- Mo(N(CH3)2)4 adsorbed on Mo(110) precovered with 11.4 O per nm², 1.75 nm² cell: rev-vdW-DF2 (remark: this method missed its lab check on clean surfaces; includes a transfer of charge that depends on the cell, and is probably overstated; an adsorbed state may be short-lived; it may split as it lands; the layer has a lower arrangement that the search missed; it binds differently on the clean surface) coverage-induced change in adsorption energy from the clean surface (positive if weaker) 1.81 eV